Relaxed structures from a DFT study of interstitial O near the interface of amorphous HfO2 on amorphous In2O3

They can include metastable forms and reference structures, such as a clean host or a free molecule. Learned potentials proposed many of the starting structures, and made any amorphous part.

A periodic cell (Hf40In52O159), relaxed in r2SCAN:
251
Lattice="11 0 0 0 11 0 0 0 26.2338" pbc="T T T"
O 10.883 9.495 0.013
Hf 7.718 8.142 0.216
Hf 5.567 5.494 0.326
O 9.526 7.155 0.271
O 5.837 9.474 0.259
O 10.986 4.579 0.41
O 3.881 6.462 0.534
In 9.837 0.235 0.637
O 1.066 0.841 0.567
In 1.802 5.703 0.584
O 7.733 0.87 0.748
O 2.719 3.684 0.993
O 2.791 9.684 1.114
In 5.728 0.349 1.391
In 0.761 2.915 1.413
In 4.316 8.301 1.422
O 3.781 1.279 1.594
O 6.489 7.197 1.64
O 8.663 9.341 1.67
O 9.902 1.991 1.89
In 10.722 8.329 1.898
In 7.926 2.876 2.04
O 5.579 4.614 2.102
O 1.512 7.258 2.081
In 2.121 0.158 2.449
O 6.099 2.025 2.638
In 4.187 3.077 2.694
O 1.016 4.761 2.889
O 8.258 4.743 2.999
O 0.194 10.194 3.058
O 5.616 10.17 3.224
O 1.369 1.96 3.288
In 7.479 9.186 3.333
In 6.502 5.941 3.447
O 4.253 7.507 3.399
In 10.152 5.339 3.604
O 10.043 7.461 3.745
In 2.36 6.446 3.789
In 10.282 1.434 3.914
O 8.244 2.013 4.09
O 3.501 4.516 4.169
O 7.166 7.577 4.496
O 2.671 10.565 4.499
In 6.334 0.955 4.567
O 4.341 2 4.645
In 1.576 3.611 4.656
O 10.432 3.425 4.761
In 4.227 9.051 4.853
O 7.895 10.447 4.925
In 0.784 9.587 5.026
O 2.235 8.051 5.279
O 6.418 5.007 5.408
In 8.295 3.581 5.521
O 1.273 5.591 5.559
In 8.963 7.519 5.648
O 10.708 0.472 5.689
O 9.226 5.488 5.657
In 4.799 3.715 5.808
In 3.196 0.869 6.134
O 6.685 2.384 6.223
O 5.089 10.684 6.162
O 1.831 2.568 6.445
O 10.365 8.898 6.463
O 4.612 7.914 6.639
In 8.982 10.545 6.658
In 10.756 4.938 6.999
In 2.616 6.737 6.991
In 6.018 6.338 7.142
O 4.168 5.197 7.216
O 7.586 7.898 7.172
O 9.628 3.103 7.416
In 0.317 1.589 7.524
O 4.21 2.33 7.458
O 1.878 10.905 7.609
In 6 1.365 7.886
In 5.719 9.328 7.878
O 1.555 5.033 8.133
O 7.396 10.761 8.068
O 10.067 6.461 8.276
O 10.109 0.108 8.389
In 2.944 3.604 8.501
O 7.289 5.137 8.581
O 1.675 7.702 8.562
In 0.387 9.3 8.569
O 4.692 10.95 9.018
In 8.267 7.173 9.074
O 5.962 7.626 9.09
In 8.692 3.48 9.332
O 1.487 2.174 9.35
In 2.655 0.371 9.615
O 6.634 2.374 9.61
In 0.666 6.081 9.697
O 9.582 8.85 9.684
O 10.427 4.37 9.976
In 8.623 10.793 9.991
O 4.055 4.185 10.122
In 6.05 4.477 10.17
O 1.336 10.008 10.434
O 9.335 1.8 10.627
O 6.685 9.989 10.803
In 5.572 0.789 10.872
In 0.347 2.889 11.086
O 3.582 7.499 11.122
In 5.684 8.021 11.144
O 7.935 7.311 11.176
O 3.607 1.209 11.332
O 7.825 4.253 11.316
O 1.65 4.698 11.511
O 0.513 7.148 11.458
O 5.723 5.914 11.706
In 3.621 5.453 11.793
In 9.724 8.265 11.8
In 2.029 8.639 11.852
O 9.05 10.28 12.049
In 8.291 2.564 12.427
O 6.746 1.155 12.485
In 7.681 5.878 12.723
O 0.97 1.6 12.75
O 10.232 3.685 12.877
In 3.043 2.309 13.048
In 0.254 5.51 12.972
O 4.393 3.843 13.167
O 5.825 8.7 13.174
In 7.225 10.245 13.228
O 0.225 9.045 13.283
In 10.514 10.991 13.313
O 9.528 6.805 13.39
O 3.162 9.326 13.454
O 3.272 6.457 13.782
O 9.288 1.552 14.019
O 7.171 3.327 14.154
O 1.602 3.941 14.238
O 4.629 6.187 14.34
O 3.67 1.111 14.64
Hf 0.122 2.666 14.607
O 6.964 5.825 14.659
Hf 4.48 8.271 14.706
O 8.747 9.3 14.664
Hf 5.476 4.232 14.848
O 0.699 6.378 14.849
In 2.242 10.524 14.835
Hf 10.452 8.03 15.132
O 6.902 0.349 15.156
O 0.487 0.571 15.155
Hf 7.973 2.185 15.642
O 9.676 3.639 15.649
Hf 2.417 5.507 15.57
O 1.23 8.856 15.685
O 6.191 8.402 15.791
O 3.598 3.88 15.954
O 3.872 9.809 16.071
Hf 4.946 0.666 16.212
O 5.927 2.593 16.313
O 9.245 6.567 16.317
O 3.329 7.212 16.302
Hf 7.145 6.818 16.449
Hf 8.082 10.052 16.475
O 9.15 0.806 16.607
O 0.9 2.47 16.619
O 5.723 5.327 16.736
O 10.053 9.351 16.887
Hf 9.412 4.76 17.288
Hf 0.1 0.783 17.408
O 1.723 5.073 17.392
Hf 2.253 8.528 17.381
O 8.067 3.236 17.49
O 6.248 10.706 17.478
O 3.671 1.19 17.648
Hf 2.584 3.128 17.67
O 7.825 8.373 17.764
O 1.535 10.432 17.857
Hf 6.276 3.984 18.047
O 0.667 7.5 18.144
O 7.667 5.617 18.273
O 4.413 3.458 18.574
O 10.609 4.463 18.805
Hf 9.905 8.619 18.802
O 8.49 10.374 18.822
O 10.084 1.561 19.046
O 1.501 1.675 18.966
Hf 6.578 9.67 19.123
O 3.172 9.045 19.192
Hf 2.93 0.152 19.378
Hf 1.21 5.833 19.389
O 5.841 7.834 19.377
O 2.135 3.897 19.647
O 3.152 6.273 19.581
O 9.071 7.191 19.913
O 4.968 10.713 19.917
Hf 0.24 2.931 20.14
O 6.147 4.466 20.117
Hf 7.155 6.403 20.227
O 10.515 9.888 20.238
Hf 8.948 0.591 20.43
Hf 4.099 3.665 20.541
Hf 4.033 7.677 20.513
O 7.21 1.793 20.59
O 0.526 7.405 20.671
O 3.675 1.699 20.79
O 7.195 10.233 21.061
O 0.293 4.903 21.2
O 1.939 10.744 21.213
O 9.586 2.48 21.349
O 8.44 5.128 21.303
Hf 5.634 0.766 21.541
O 5.485 6.657 21.521
Hf 0.855 9.092 21.731
Hf 7.458 3.481 21.836
Hf 9.912 6.522 21.848
O 1.096 2.46 21.999
O 3.204 4.72 21.993
O 7.809 7.589 21.998
O 2.797 8.058 22.055
O 5.381 2.839 22.162
O 9.341 0.109 22.373
O 10.022 8.516 22.643
O 4.266 10.916 22.733
Hf 2.481 1.055 22.823
Hf 8.056 9.549 22.886
Hf 1.327 4.435 23.034
O 6.47 4.774 23.206
O 0.652 6.446 23.228
Hf 10.241 1.774 23.289
Hf 6.502 6.794 23.386
O 6.795 0.31 23.516
O 8.22 2.761 23.517
Hf 4.451 4.392 23.626
O 6.171 8.823 23.646
O 0.825 0.584 23.827
O 2.999 2.816 23.819
O 1.165 9.027 23.822
O 9.21 6.275 23.9
O 10.762 3.641 24.014
O 4.579 6.426 23.992
Hf 2.636 7.302 24.016
O 2.509 5.222 24.517
Hf 5.039 10.296 24.54
Hf 10.482 7.864 24.689
O 8.591 9.008 24.802
O 3.15 0.425 24.868
O 3.534 8.908 24.918
O 9.369 1.102 25.022
Hf 7.445 1.758 25.105
In 9.402 4.739 25.326
O 6.906 6.547 25.427
O 4.985 3.88 25.52
O 5.494 1.126 25.582
O 1.287 7.371 25.614
Hf 1.789 10.086 25.556
In 3.546 2.239 25.879
O 7.848 3.583 26.181

A periodic cell (Hf40In52O159), relaxed in r2SCAN:
251
Lattice="11 0 0 0 11 0 0 0 26.2338" pbc="T T T"
O 10.883 9.495 0.013
Hf 7.718 8.142 0.215
Hf 5.566 5.496 0.326
O 9.526 7.153 0.269
O 5.838 9.475 0.258
O 10.988 4.581 0.409
O 3.881 6.465 0.534
In 9.838 0.236 0.636
O 1.067 0.841 0.567
In 1.803 5.705 0.584
O 7.733 0.871 0.747
O 2.72 3.686 0.993
O 2.792 9.685 1.115
In 5.729 0.35 1.39
In 0.762 2.916 1.413
In 4.318 8.303 1.424
O 3.782 1.28 1.594
O 6.489 7.198 1.641
O 8.664 9.34 1.669
O 9.902 1.992 1.89
In 10.721 8.33 1.899
In 7.926 2.876 2.04
O 5.578 4.615 2.101
O 1.511 7.258 2.082
In 2.122 0.158 2.45
O 6.099 2.025 2.637
In 4.187 3.077 2.694
O 1.014 4.761 2.89
O 8.257 4.742 3.001
O 0.194 10.195 3.059
O 5.615 10.169 3.222
O 1.37 1.96 3.288
In 7.479 9.185 3.333
In 6.5 5.941 3.447
O 4.253 7.506 3.4
In 10.151 5.338 3.606
O 10.041 7.461 3.745
In 2.359 6.446 3.789
In 10.282 1.433 3.913
O 8.244 2.012 4.089
O 3.5 4.516 4.169
O 7.165 7.577 4.496
O 2.671 10.564 4.499
In 6.333 0.954 4.567
O 4.341 2 4.644
In 1.575 3.61 4.657
O 10.431 3.424 4.76
In 4.227 9.05 4.853
O 7.894 10.446 4.926
In 0.783 9.588 5.026
O 2.234 8.051 5.279
O 6.417 5.007 5.408
In 8.294 3.58 5.52
O 1.272 5.591 5.559
In 8.963 7.519 5.648
O 10.708 0.472 5.689
O 9.225 5.488 5.658
In 4.798 3.715 5.808
In 3.196 0.869 6.134
O 6.684 2.383 6.222
O 5.089 10.684 6.161
O 1.831 2.568 6.445
O 10.365 8.898 6.463
O 4.611 7.913 6.64
In 8.982 10.546 6.657
In 10.755 4.938 7
In 2.616 6.737 6.991
In 6.017 6.338 7.142
O 4.168 5.197 7.216
O 7.585 7.897 7.172
O 9.627 3.103 7.415
In 0.317 1.589 7.524
O 4.21 2.33 7.458
O 1.877 10.905 7.609
In 6 1.365 7.885
In 5.718 9.328 7.878
O 1.555 5.033 8.134
O 7.396 10.761 8.068
O 10.067 6.461 8.277
O 10.108 0.108 8.389
In 2.944 3.603 8.501
O 7.288 5.137 8.581
O 1.675 7.702 8.562
In 0.386 9.3 8.569
O 4.692 10.95 9.017
In 8.267 7.172 9.074
O 5.962 7.627 9.09
In 8.692 3.479 9.332
O 1.486 2.173 9.35
In 2.655 0.371 9.614
O 6.634 2.374 9.61
In 0.666 6.081 9.698
O 9.581 8.851 9.684
O 10.426 4.37 9.976
In 8.622 10.793 9.991
O 4.055 4.185 10.122
In 6.05 4.477 10.17
O 1.336 10.009 10.434
O 9.334 1.799 10.627
O 6.685 9.989 10.803
In 5.572 0.79 10.872
In 0.346 2.889 11.086
O 3.582 7.5 11.122
In 5.684 8.021 11.144
O 7.935 7.311 11.176
O 3.607 1.21 11.332
O 7.824 4.253 11.316
O 1.649 4.699 11.51
O 0.513 7.148 11.459
O 5.723 5.915 11.706
In 3.621 5.454 11.793
In 9.724 8.265 11.8
In 2.029 8.639 11.852
O 9.05 10.28 12.049
In 8.291 2.564 12.427
O 6.746 1.156 12.485
O 0.97 1.601 12.75
In 7.681 5.878 12.723
O 10.232 3.685 12.877
In 3.043 2.309 13.047
In 0.253 5.51 12.972
O 4.393 3.843 13.166
O 5.824 8.7 13.174
In 7.225 10.246 13.228
O 0.224 9.046 13.283
In 10.514 10.992 13.312
O 9.528 6.805 13.39
O 3.162 9.327 13.454
O 3.271 6.457 13.781
O 9.287 1.553 14.018
O 7.171 3.328 14.154
O 1.602 3.942 14.237
O 4.628 6.187 14.339
O 3.67 1.112 14.64
Hf 0.122 2.667 14.607
O 6.963 5.827 14.659
Hf 4.479 8.272 14.705
O 8.746 9.299 14.665
Hf 5.475 4.232 14.848
O 0.699 6.378 14.849
In 2.242 10.525 14.835
Hf 10.452 8.031 15.131
O 6.902 0.349 15.156
O 0.487 0.572 15.154
Hf 7.973 2.185 15.641
O 9.676 3.639 15.649
Hf 2.417 5.507 15.57
O 1.23 8.857 15.684
O 6.189 8.402 15.791
O 3.598 3.881 15.954
O 3.872 9.809 16.071
Hf 4.946 0.667 16.211
O 5.927 2.594 16.313
O 9.244 6.569 16.317
O 3.328 7.213 16.301
Hf 7.144 6.819 16.449
Hf 8.082 10.053 16.475
O 9.15 0.807 16.607
O 0.901 2.471 16.619
O 5.724 5.327 16.736
O 10.053 9.352 16.887
Hf 9.412 4.761 17.288
Hf 0.1 0.784 17.408
O 1.724 5.074 17.392
Hf 2.253 8.53 17.381
O 8.068 3.238 17.49
O 6.248 10.707 17.478
O 3.671 1.19 17.648
Hf 2.585 3.129 17.67
O 7.825 8.374 17.764
O 1.535 10.433 17.857
Hf 6.276 3.985 18.047
O 0.667 7.501 18.144
O 7.667 5.618 18.273
O 4.414 3.459 18.574
O 10.609 4.464 18.804
Hf 9.906 8.62 18.802
O 8.49 10.375 18.822
O 10.084 1.563 19.046
O 1.501 1.676 18.966
Hf 6.578 9.671 19.123
O 3.173 9.046 19.191
Hf 2.931 0.153 19.378
Hf 1.21 5.834 19.389
O 5.842 7.835 19.377
O 2.135 3.898 19.647
O 3.152 6.274 19.582
O 9.071 7.191 19.912
O 4.968 10.714 19.917
Hf 0.24 2.932 20.14
O 6.147 4.468 20.117
Hf 7.156 6.404 20.226
O 10.515 9.889 20.238
Hf 8.948 0.592 20.429
Hf 4.099 3.666 20.541
Hf 4.033 7.678 20.513
O 7.21 1.794 20.589
O 0.526 7.407 20.67
O 3.675 1.7 20.79
O 7.195 10.234 21.06
O 0.294 4.905 21.2
O 1.939 10.746 21.213
O 9.587 2.482 21.348
O 8.441 5.129 21.303
Hf 5.634 0.767 21.541
O 5.486 6.659 21.521
Hf 0.856 9.094 21.731
Hf 7.458 3.482 21.835
Hf 9.912 6.524 21.847
O 1.096 2.461 21.999
O 3.204 4.721 21.993
O 7.81 7.59 21.997
O 2.797 8.06 22.054
O 5.381 2.84 22.161
O 9.341 0.11 22.372
O 10.023 8.518 22.642
O 4.266 10.917 22.732
Hf 2.482 1.056 22.823
Hf 8.056 9.55 22.886
Hf 1.327 4.436 23.034
O 6.471 4.775 23.205
O 0.652 6.448 23.228
Hf 10.241 1.776 23.289
Hf 6.504 6.795 23.386
O 6.795 0.311 23.515
O 8.219 2.761 23.515
Hf 4.451 4.393 23.625
O 6.172 8.824 23.646
O 0.825 0.586 23.827
O 2.999 2.817 23.819
O 1.166 9.029 23.823
O 9.209 6.277 23.899
O 10.759 3.644 24.013
O 4.58 6.427 23.992
Hf 2.637 7.304 24.016
O 2.51 5.223 24.516
Hf 5.04 10.297 24.54
Hf 10.483 7.865 24.689
O 8.592 9.009 24.802
O 3.15 0.426 24.868
O 3.535 8.91 24.917
O 9.37 1.104 25.021
Hf 7.445 1.759 25.105
In 9.403 4.745 25.329
O 6.906 6.548 25.427
O 4.985 3.881 25.519
O 5.494 1.127 25.581
O 1.288 7.373 25.614
Hf 1.79 10.087 25.557
In 3.547 2.24 25.879
O 7.849 3.584 26.181

A periodic cell (Hf40In52O159, charge +1, net moment 1 μB), relaxed in r2SCAN:
251
Lattice="11 0 0 0 11 0 0 0 26.2338" pbc="T T T"
O 10.87 9.465 0.021
Hf 7.706 8.123 0.206
Hf 5.548 5.479 0.327
O 9.513 7.152 0.307
O 5.831 9.472 0.258
O 10.953 4.537 0.458
In 1.82 5.613 0.519
In 9.78 0.182 0.618
O 1.062 0.778 0.552
O 3.858 6.437 0.584
O 7.713 0.852 0.725
O 2.69 3.63 0.982
O 2.707 9.564 1.185
In 0.736 2.792 1.265
In 5.739 0.34 1.388
In 4.363 8.296 1.42
O 3.782 1.236 1.587
O 6.453 7.209 1.645
O 8.631 9.354 1.67
O 9.88 1.94 1.858
In 10.649 8.366 1.907
In 7.925 2.891 2.03
O 5.572 4.6 2.105
O 1.474 7.221 2.096
In 2.12 0.152 2.455
O 6.108 2.014 2.63
In 4.182 3.052 2.687
O 1.089 5.083 2.846
O 8.262 4.795 2.909
O 0.195 10.205 3.063
O 1.382 2.041 3.206
O 5.6 10.165 3.223
In 6.512 5.942 3.438
O 4.256 7.539 3.418
In 7.464 9.194 3.35
In 10.128 5.384 3.56
O 10.048 7.495 3.747
In 10.287 1.464 3.884
In 2.449 6.483 3.876
O 8.256 2.083 4.095
O 3.505 4.515 4.156
O 7.192 7.57 4.495
O 2.661 10.602 4.497
In 6.34 0.985 4.569
O 4.347 2.018 4.637
O 10.479 3.493 4.594
In 1.588 3.651 4.633
In 4.237 9.099 4.868
O 7.902 10.494 4.9
In 0.785 9.627 5.047
O 2.243 8.092 5.306
O 6.438 5.015 5.398
In 8.304 3.608 5.55
O 9.268 5.493 5.642
O 1.316 5.601 5.585
O 10.7 0.515 5.665
In 8.98 7.523 5.667
In 4.81 3.731 5.808
In 3.197 0.898 6.137
O 6.687 2.399 6.227
O 5.091 10.712 6.158
O 1.815 2.587 6.409
O 10.359 8.931 6.458
O 4.623 7.94 6.644
In 8.976 10.577 6.647
In 10.787 4.976 7.028
In 2.647 6.771 7.035
In 6.033 6.356 7.143
O 4.193 5.22 7.209
O 7.595 7.907 7.175
O 4.204 2.355 7.449
O 9.643 3.132 7.356
In 0.327 1.601 7.519
O 1.872 10.921 7.592
In 5.991 1.379 7.885
In 5.722 9.343 7.904
O 7.392 10.776 8.055
O 1.592 5.069 8.151
O 10.089 6.506 8.275
O 10.104 0.131 8.376
In 2.955 3.619 8.518
O 7.308 5.143 8.57
O 1.683 7.733 8.583
In 0.372 9.312 8.578
O 4.683 10.968 9.006
In 8.275 7.185 9.083
O 5.966 7.622 9.091
O 1.494 2.186 9.338
In 8.69 3.477 9.312
In 2.649 0.378 9.613
O 6.639 2.388 9.601
In 0.683 6.094 9.719
O 9.575 8.871 9.687
O 10.448 4.355 9.896
In 8.616 10.806 9.99
O 4.071 4.197 10.128
In 6.065 4.497 10.17
O 1.328 10.025 10.437
O 9.335 1.811 10.613
O 6.676 9.993 10.769
In 5.57 0.794 10.871
In 0.344 2.907 11.076
O 3.581 7.504 11.12
In 5.685 8.025 11.148
O 7.939 7.318 11.179
O 3.607 1.218 11.324
O 7.843 4.267 11.306
O 1.639 4.725 11.489
O 0.505 7.165 11.467
O 5.729 5.921 11.713
In 3.624 5.459 11.799
In 9.719 8.28 11.81
In 2.03 8.65 11.851
O 9.042 10.293 12.05
In 8.291 2.574 12.422
O 6.754 1.156 12.475
O 0.972 1.616 12.739
In 7.686 5.883 12.728
O 10.234 3.698 12.859
In 3.046 2.305 13.048
In 0.258 5.522 12.985
O 4.386 3.848 13.166
O 5.825 8.712 13.172
In 7.227 10.254 13.24
In 10.52 0.007 13.3
O 0.223 9.06 13.285
O 9.529 6.813 13.397
O 3.162 9.33 13.454
O 3.27 6.463 13.784
O 9.291 1.564 14.012
O 7.167 3.327 14.148
O 1.598 3.956 14.23
O 4.624 6.189 14.345
O 3.67 1.112 14.641
Hf 0.122 2.676 14.603
O 6.962 5.824 14.661
Hf 4.48 8.276 14.707
O 8.741 9.3 14.667
Hf 5.474 4.233 14.847
In 2.24 10.524 14.836
O 0.698 6.384 14.862
O 0.489 0.581 15.148
Hf 10.447 8.037 15.133
O 6.901 0.353 15.158
Hf 7.974 2.189 15.638
O 9.675 3.647 15.643
Hf 2.419 5.512 15.574
O 1.225 8.861 15.689
O 6.193 8.404 15.791
O 3.593 3.878 15.954
O 3.872 9.811 16.071
Hf 4.945 0.667 16.212
O 5.928 2.596 16.313
O 9.242 6.57 16.325
O 3.328 7.217 16.306
Hf 7.142 6.816 16.45
Hf 8.078 10.053 16.475
O 9.149 0.806 16.604
O 0.896 2.477 16.618
O 5.722 5.325 16.737
O 10.047 9.349 16.889
Hf 9.414 4.76 17.289
Hf 0.099 0.784 17.401
O 1.73 5.077 17.401
Hf 2.246 8.527 17.383
O 8.07 3.238 17.487
O 6.245 10.703 17.479
O 3.669 1.189 17.65
Hf 2.584 3.127 17.667
O 7.819 8.369 17.773
O 1.532 10.431 17.858
Hf 6.275 3.98 18.045
O 0.664 7.499 18.16
O 7.665 5.613 18.278
O 4.411 3.458 18.577
O 10.61 4.457 18.811
Hf 9.892 8.612 18.798
O 8.485 10.369 18.824
O 10.082 1.548 19.048
O 1.498 1.672 18.965
Hf 6.573 9.662 19.122
O 3.167 9.033 19.198
Hf 2.926 0.146 19.372
Hf 1.21 5.826 19.393
O 5.84 7.825 19.394
O 3.156 6.253 19.608
O 2.131 3.889 19.656
O 9.077 7.176 19.922
O 4.962 10.707 19.915
Hf 0.236 2.921 20.136
O 6.149 4.456 20.123
Hf 7.156 6.392 20.227
O 10.506 9.867 20.249
Hf 8.948 0.576 20.43
Hf 4.091 3.663 20.539
Hf 4.031 7.671 20.522
O 7.209 1.778 20.597
O 0.536 7.387 20.695
O 3.673 1.693 20.792
O 7.188 10.216 21.066
O 0.287 4.888 21.214
O 1.937 10.729 21.214
O 8.438 5.117 21.314
O 9.587 2.465 21.352
Hf 5.626 0.758 21.533
O 5.481 6.64 21.536
Hf 0.849 9.081 21.739
Hf 7.458 3.469 21.835
Hf 9.913 6.508 21.851
O 1.093 2.445 22.005
O 3.2 4.705 22.016
O 7.812 7.571 22.011
O 2.803 8.048 22.076
O 5.38 2.83 22.168
O 9.336 0.09 22.377
O 10.024 8.497 22.661
O 4.265 10.902 22.736
Hf 2.475 1.032 22.819
Hf 8.054 9.531 22.884
Hf 1.325 4.413 23.032
O 6.474 4.753 23.224
O 0.655 6.422 23.248
Hf 10.245 1.751 23.281
Hf 6.493 6.774 23.385
O 6.795 0.291 23.522
O 8.233 2.76 23.52
Hf 4.458 4.36 23.627
O 6.169 8.802 23.66
O 0.821 0.55 23.815
O 3.009 2.782 23.826
O 1.164 8.99 23.846
O 9.216 6.25 23.923
O 10.784 3.606 24.048
O 4.573 6.395 24.018
Hf 2.635 7.277 24.023
O 2.497 5.19 24.544
Hf 5.035 10.278 24.534
Hf 10.478 7.831 24.701
O 8.59 8.992 24.811
O 3.14 0.378 24.887
O 9.37 1.089 25.019
O 3.535 8.872 24.952
Hf 7.438 1.736 25.085
In 9.39 4.689 25.315
O 6.896 6.53 25.438
O 4.972 3.862 25.534
O 5.484 1.112 25.57
O 1.283 7.334 25.646
Hf 1.788 10.035 25.567
In 3.567 2.203 25.866
O 7.833 3.561 26.177

A periodic cell (Hf40In52O159, charge +1, net moment 1 μB), relaxed in r2SCAN:
251
Lattice="11 0 0 0 11 0 0 0 26.2338" pbc="T T T"
O 10.893 9.495 0.009
Hf 7.724 8.145 0.221
Hf 5.532 5.516 0.314
O 9.531 7.174 0.292
O 5.844 9.482 0.252
O 10.98 4.578 0.395
O 3.853 6.489 0.54
In 9.841 0.234 0.645
O 1.064 0.847 0.559
In 1.78 5.714 0.629
O 7.735 0.871 0.747
O 2.713 3.696 0.989
O 2.794 9.693 1.112
In 5.725 0.361 1.382
In 0.755 2.915 1.392
In 4.322 8.319 1.441
O 3.777 1.29 1.583
O 6.468 7.226 1.652
O 8.652 9.354 1.676
O 9.896 2.004 1.884
In 10.7 8.347 1.908
In 7.918 2.876 2.033
O 5.557 4.634 2.088
O 1.491 7.288 2.103
In 2.115 0.168 2.44
O 6.087 2.038 2.635
In 4.174 3.091 2.685
O 0.986 4.787 2.877
O 8.22 4.726 3.05
O 0.173 10.219 3.051
O 5.59 10.175 3.209
O 1.359 1.977 3.278
In 7.45 9.182 3.327
O 4.231 7.515 3.421
In 6.458 5.954 3.45
In 10.123 5.369 3.603
In 2.336 6.472 3.806
O 10.002 7.491 3.762
In 10.278 1.459 3.907
O 8.233 1.997 4.089
O 3.48 4.531 4.165
O 7.121 7.586 4.51
O 2.646 10.571 4.485
In 6.305 0.96 4.56
O 4.317 2.01 4.638
In 1.557 3.631 4.638
O 10.411 3.454 4.771
In 4.195 9.064 4.866
O 7.834 10.431 4.943
In 0.748 9.607 5.019
O 2.194 8.077 5.311
O 6.368 5.018 5.414
In 8.246 3.603 5.474
O 1.249 5.614 5.553
O 10.678 0.484 5.68
O 9.176 5.51 5.651
In 8.906 7.538 5.668
In 4.755 3.721 5.812
In 3.159 0.888 6.112
O 6.654 2.392 6.216
O 5.051 10.693 6.166
O 1.798 2.581 6.422
O 10.316 8.92 6.474
In 8.938 10.598 6.647
O 4.564 7.918 6.66
In 10.717 4.931 6.955
In 2.571 6.755 7.013
In 5.967 6.342 7.139
O 4.125 5.205 7.234
O 7.512 7.892 7.204
O 9.588 3.118 7.421
In 0.29 1.611 7.512
O 4.167 2.345 7.472
O 1.846 10.917 7.574
In 5.964 1.383 7.884
In 5.68 9.343 7.877
O 1.508 5.032 8.112
O 7.36 10.778 8.089
O 10.012 6.45 8.261
O 10.069 0.132 8.375
In 2.933 3.643 8.532
In 0.297 9.287 8.515
O 7.226 5.177 8.61
O 1.654 7.712 8.64
O 4.681 10.964 9.033
In 8.216 7.172 9.091
O 5.864 7.683 9.154
O 1.464 2.198 9.342
In 8.644 3.51 9.326
In 2.636 0.389 9.556
O 6.574 2.42 9.61
In 0.598 6.041 9.674
O 9.496 8.859 9.688
O 10.389 4.354 10.021
In 8.602 10.828 9.985
O 3.991 4.28 10.172
In 5.988 4.525 10.201
O 1.215 10.089 10.324
O 9.277 1.829 10.622
In 5.545 0.872 10.889
O 6.65 10.062 10.904
In 0.322 2.856 11.088
O 7.834 7.291 11.209
In 5.694 8.062 11.201
O 3.558 1.208 11.297
O 7.776 4.302 11.32
O 0.311 7.128 11.397
O 3.496 7.526 11.393
O 1.632 4.768 11.548
In 1.751 8.642 11.656
O 5.651 5.95 11.771
In 9.566 8.271 11.831
In 3.608 5.384 12.013
O 9.021 10.32 12.048
In 8.277 2.631 12.429
O 6.683 1.284 12.544
O 0.937 1.582 12.75
In 7.583 5.843 12.822
O 10.228 3.673 12.881
In 0.164 5.52 12.934
In 3.022 2.237 13.045
O 4.49 3.66 13.112
O 3.042 9.73 13.061
O 5.798 8.764 13.229
O 0.185 8.993 13.237
In 7.183 10.342 13.21
O 9.427 6.782 13.432
In 10.441 10.938 13.407
O 3.12 8.372 13.517
O 9.255 1.585 14.008
O 7.271 3.693 14.21
O 1.632 3.914 14.227
O 3.957 5.984 14.183
Hf 0.151 2.643 14.591
O 6.483 6.259 14.608
O 8.849 9.393 14.633
O 3.649 1.111 14.673
O 0.749 6.402 14.749
Hf 5.361 4.33 14.828
Hf 4.832 7.905 14.818
In 2.31 10.512 14.943
O 6.939 0.363 15.15
O 0.5 0.538 15.146
Hf 10.482 8.041 15.106
Hf 2.416 5.494 15.529
Hf 7.981 2.233 15.603
O 1.299 8.813 15.63
O 9.73 3.625 15.658
O 6.425 8.501 15.908
O 4.052 9.707 15.855
O 3.62 3.868 15.957
Hf 5.007 0.619 16.175
O 5.946 2.605 16.228
O 9.242 6.493 16.252
O 3.415 7.158 16.352
Hf 8.124 10.056 16.487
O 9.167 0.835 16.578
O 0.938 2.432 16.602
Hf 7.256 6.822 16.563
O 5.788 5.338 16.745
O 10.093 9.311 16.874
Hf 9.453 4.702 17.309
Hf 0.123 0.764 17.402
O 1.758 5.038 17.383
Hf 2.276 8.461 17.378
O 8.091 3.207 17.482
O 6.298 10.718 17.498
O 3.726 1.123 17.622
Hf 2.614 3.101 17.657
O 7.926 8.34 17.839
O 1.604 10.408 17.756
Hf 6.299 3.959 18.033
O 0.688 7.455 18.106
O 7.73 5.582 18.296
O 4.452 3.407 18.555
O 10.655 4.424 18.807
Hf 9.954 8.598 18.831
O 8.541 10.375 18.8
O 1.539 1.633 18.948
O 10.119 1.553 19.036
Hf 6.624 9.652 19.132
O 3.192 9.018 19.151
O 5.878 7.807 19.349
Hf 2.977 0.12 19.357
Hf 1.254 5.799 19.389
O 2.178 3.864 19.634
O 3.183 6.27 19.571
O 9.101 7.179 19.934
O 4.994 10.641 19.94
Hf 0.285 2.898 20.143
O 6.167 4.452 20.101
O 10.559 9.891 20.235
Hf 7.18 6.388 20.255
Hf 8.981 0.582 20.426
Hf 4.141 3.629 20.531
Hf 4.066 7.673 20.508
O 7.238 1.773 20.585
O 0.548 7.404 20.633
O 3.723 1.662 20.763
O 7.244 10.212 21.047
O 0.338 4.885 21.184
O 1.979 10.715 21.201
O 9.623 2.457 21.345
O 8.476 5.103 21.301
Hf 5.667 0.739 21.548
O 5.507 6.662 21.523
Hf 0.891 9.072 21.736
Hf 7.486 3.46 21.836
Hf 9.944 6.503 21.849
O 1.136 2.434 21.988
O 3.242 4.693 21.972
O 7.832 7.562 22.006
O 2.821 8.037 22.049
O 5.411 2.815 22.157
O 9.365 0.092 22.369
O 10.045 8.499 22.637
O 4.287 10.902 22.732
Hf 2.509 1.033 22.818
Hf 8.082 9.534 22.886
Hf 1.363 4.417 23.024
O 6.492 4.768 23.187
O 0.679 6.431 23.206
Hf 10.266 1.748 23.291
Hf 6.525 6.785 23.406
O 6.815 0.301 23.495
O 8.251 2.76 23.519
Hf 4.473 4.38 23.616
O 6.189 8.816 23.639
O 0.849 0.557 23.818
O 3.022 2.802 23.807
O 1.183 9.005 23.826
O 9.232 6.261 23.907
O 10.796 3.618 23.999
O 4.608 6.412 24.012
Hf 2.651 7.285 24.026
O 2.539 5.208 24.492
Hf 5.051 10.283 24.544
Hf 10.492 7.853 24.699
O 8.601 8.994 24.8
O 3.165 0.42 24.867
O 3.544 8.902 24.917
O 9.383 1.081 25.017
Hf 7.459 1.746 25.102
In 9.412 4.696 25.294
O 6.918 6.539 25.443
O 4.992 3.882 25.518
O 5.506 1.125 25.566
O 1.288 7.341 25.611
Hf 1.798 10.087 25.551
In 3.552 2.244 25.872
O 7.866 3.56 26.172
